First-principles data

ωB97M-V/SMD//B3LYP-D4 with no outer waters run on aqueous [Au(C2H3N3)(OH)], linear, singlet, ligand bound by 1 ring N, protonated at ring N; ligand, in any protonation state: 1,2,4-triazole finished: WBI between Au and the donor N atom in the ligand ring = 0.39, Wiberg bond order of the Au–hydroxide bond = 0.43